We ran r2SCAN+rVV10 on the v<sub>Pd</sub><sup>0</sup> defect in CoPd<sub>2</sub>Ni<sub>9</sub> (space group P4/mmm, #123) (48-atom cell, from the pure elements) (remark: doubtful: it includes the strain energy of another functional's geometry) and found that its E<sub>f</sub> is 1.93 eV.

We ran r²SCAN on the Ar<sub>i</sub><sup>0</sup> defect in HfPt<sub>4</sub>In (space group P2<sub>1</sub>/m, #11) (24-atom cell, from the pure elements) and found that its E<sub>f</sub> is 5.88 eV.

When the v<sub>Ge</sub><sup>0</sup> defect (site 1 of 2) in Si<sub>4</sub>CGe<sub>3</sub> (space group Pmm2, #25) (32-atom cell, from the pure elements) is calculated with PET-MAD-S 1.6 (machine-learned potential), the E<sub>f</sub> is 2.33 eV.

We ran PBEsol on the v<sub>Ge</sub><sup>0</sup> defect (site 3 of 8) in ordered Sn<sub>0.25</sub>Si<sub>0.25</sub>Ge<sub>0.5</sub> (space group P1, #1) (32-atom cell, from the pure elements) (remark: doubtful) and found that its E<sub>f</sub> is 1.69 eV.

We ran r2SCAN+D3(BJ)-ATM on the Al<sub>Ga</sub><sup>0</sup> defect (site 2 of 3) in Ga<sub>2</sub>AlP<sub>3</sub> (space group P-4m2, #115) (48-atom cell, from the pure elements) and found that its E<sub>f</sub> is -0.43 eV.

When a neutral Cd vacancy (site 3 of 7) in Cd7HgS4Se4 (space group P1) (32-atom cell, from the pure elements) is calculated with OFR2 (remark: doubtful: it includes the strain energy of another functional's geometry), the E<sub>f</sub> is 3.80 eV.

We ran PBEsol on a neutral In interstitial in InGa5Al2N8 (space group C222) (32-atom cell, from the pure elements) and found that its E<sub>f</sub> is 9.07 eV.

We ran SevenNet-0 (machine-learned potential) on the Cl<sub>S</sub><sup>0</sup> defect in K<sub>2</sub>SCl<sub>6</sub> (space group Fm-3m, #225) (36-atom cell, from the pure elements) and found that its E<sub>f</sub> is 2.24 eV.

When the v<sub>Zn</sub><sup>0</sup> defect (6-fold site) in ordered Mg<sub>0.5</sub>Zn<sub>1.5</sub>SnO<sub>4</sub> (space group C2/m, #12) (28-atom cell, from the pure elements) is calculated with MACE-MPA-0+D3(BJ) (machine-learned potential), the E<sub>f</sub> is 5.18 eV.

We ran SevenNet-l3i5 (machine-learned potential) on the v<sub>C</sub><sup>0</sup> defect (site 1 of 3) in ordered Ta<sub>0.6</sub>Nb<sub>0.4</sub>C (space group Immm, #71) (50-atom cell, from the pure elements) and found that its E<sub>f</sub> is 0.35 eV.

When a neutral P vacancy in CrVO4-type PVO4 (space group Cmcm) (36-atom cell, from the pure elements) is calculated with r²SCAN (remark: not the ground state), the E<sub>f</sub> is 5.94 eV.

When the Mg<sub>i</sub><sup>0</sup> defect in Mg<sub>2</sub>Cd<sub>3</sub>ZnSe<sub>6</sub> (space group Cm, #8) (36-atom cell, from the pure elements) is calculated with SCAN+rVV10 (remark: doubtful: it includes the strain energy of another functional's geometry), the E<sub>f</sub> is 0.66 eV.

We ran r²SCAN on the v<sub>S</sub><sup>0</sup> defect (site 5 of 8) in Hf<sub>2</sub>ZrNbS<sub>8</sub> (space group Pm, #6) (24-atom cell, from the pure elements) (remark: doubtful: it includes the strain energy of another functional's geometry) and found that its E<sub>f</sub> is 3.69 eV.

We ran r2SCAN+SOC on the Ga<sub>i</sub><sup>0</sup> defect in Mg<sub>3</sub>Y<sub>3</sub>Au<sub>2</sub>Ga (space group P-62m, #189) (27-atom cell, from the pure elements) (remark: doubtful: it includes the strain energy of another functional's geometry) and found that its E<sub>f</sub> is 1.21 eV.

We ran r²SCAN on the La<sub>Al</sub><sup>0</sup> defect (site 1 of 3) in La<sub>2</sub>Ag<sub>3</sub>CuAl<sub>4</sub> (space group P-4m2, #115) (40-atom cell, from the pure elements) and found that its E<sub>f</sub> is 1.10 eV.

When the N<sub>i</sub><sup>0</sup> defect in alpha-Hf (36-atom cell, from the pure elements) is calculated with r²SCAN, the E<sub>f</sub> is -4.46 eV.

We ran r²SCAN on the v<sub>Te</sub><sup>0</sup> defect (site 5 of 6) in HfZrPtTe<sub>6</sub> (space group P3m1, #156) (36-atom cell, from the pure elements) (remark: doubtful: it includes the strain energy of another functional's geometry) and found that its E<sub>f</sub> is 1.61 eV.

When the Ca<sub>i</sub><sup>0</sup> defect in Ba<sub>2</sub>Ca<sub>2</sub>PBiO (space group I4mm, #107) (35-atom cell, from the pure elements) is calculated with HSE06 (remark: doubtful: it includes the strain energy of another functional's geometry), the E<sub>f</sub> is 2.73 eV.

When a neutral Se interstitial in Hg2Zn3Se5 (space group Cm) (30-atom cell, from the pure elements) is calculated with SevenNet-l3i5 (machine-learned potential), the E<sub>f</sub> is 1.38 eV.

We ran PBEsol on a neutral N vacancy in Mg6In2N (space group P4/mmm) (36-atom cell, from the pure elements) and found that its E<sub>f</sub> is 1.68 eV.

When the H<sub>i</sub><sup>0</sup> defect in TiSiO<sub>4</sub> (space group F-43m, #216) (24-atom cell, from the pure elements) is calculated with HSE06 (remark: doubtful: it includes the strain energy of another functional's geometry), the E<sub>f</sub> is 2.27 eV.

When the v<sub>Ir</sub><sup>0</sup> defect in IrGe<sub>2</sub> (space group Fm-3m, #225) (24-atom cell, Ge-rich) is calculated with LDA (remark: doubtful: it includes the strain energy of another functional's geometry), the E<sub>f</sub> is 1.43 eV.

We ran r²SCAN on a neutral Fe-on-Ni antisite (site 4 of 4) in Fe4Co5Ni7 (space group P2/m) (32-atom cell, from the pure elements) and found that its E<sub>f</sub> is 0.32 eV.

When a neutral H interstitial in Ti2IrGe2 (space group P4/mnc) (40-atom cell, from the pure elements) is calculated with PBEsol, the E<sub>f</sub> is -0.12 eV.

We ran optPBE-vdW on the v<sub>Zr</sub><sup>0</sup> defect in Zr<sub>4</sub>TaN<sub>4</sub> (space group I4/m, #87) (36-atom cell, from the pure elements) (remark: doubtful: it includes the strain energy of another functional's geometry) and found that its E<sub>f</sub> is 3.47 eV.

When the Al<sub>Se</sub><sup>0</sup> defect (site 2 of 2) in CaAl<sub>2</sub>Se<sub>4</sub> (space group Cccm, #66) (28-atom cell, from the pure elements) is calculated with r2SCAN+D3(BJ) (remark: doubtful: it includes the strain energy of another functional's geometry), the E<sub>f</sub> is 5.10 eV.

When the Zn<sub>Ga</sub><sup>0</sup> defect (5-fold site) in Sr<sub>2</sub>Zn<sub>4</sub>Ga<sub>3</sub>Ge (space group C222, #21) (30-atom cell, from the pure elements) is calculated with mBEEF (remark: doubtful: it includes the strain energy of another functional's geometry), the E<sub>f</sub> is 0.47 eV.

When the v<sub>Si</sub><sup>0</sup> defect in SrAg<sub>2</sub>Si<sub>2</sub> (space group I4/mmm, #139) (25-atom cell, from the pure elements) is calculated with LDA (remark: doubtful: it includes the strain energy of another functional's geometry), the E<sub>f</sub> is 1.89 eV.

When the Te<sub>S</sub><sup>0</sup> defect in La<sub>8</sub>AsTe<sub>4</sub>S<sub>3</sub> (space group R-3m, #166) (32-atom cell, from the pure elements) is calculated with HSE06 (remark: doubtful: it includes the strain energy of another functional's geometry), the E<sub>f</sub> is 1.25 eV.

We ran HSE06 on the v<sub>Zr</sub><sup>0</sup> defect in ScAgZrS<sub>4</sub> (space group Imma, #74) (28-atom cell, from the pure elements) (remark: doubtful: it includes the strain energy of another functional's geometry) and found that its E<sub>f</sub> is 10.80 eV.

We ran HSE06 on a neutral Ag-on-Co antisite in Co4AgSe8 (space group I-4m2) (26-atom cell, from the pure elements) (remark: doubtful: it includes the strain energy of another functional's geometry) and found that its E<sub>f</sub> is 1.77 eV.

When the v<sub>Cu</sub><sup>0</sup> defect in Rh<sub>3</sub>Cu (space group I4/mmm, #139) (32-atom cell, Cu-rich) is calculated with MACE-MPA-0 (machine-learned potential), the E<sub>f</sub> is 1.45 eV.